orthorhombic CaBi2 (space group Cmcm) by r²SCAN+rVV10 → average phonon frequency of the Ca atoms 140 1/cm, average phonon frequency of the Bi atoms 65 1/cm
orthorhombic SrHgGeSe4 (space group Ama2) by r²SCAN+rVV10 → average phonon frequency of the Sr atoms 98 1/cm, average phonon frequency of the Hg atoms 58 1/cm, average phonon frequency of the Ge atoms 203 1/cm, average phonon frequency of the Se atoms 137 1/cm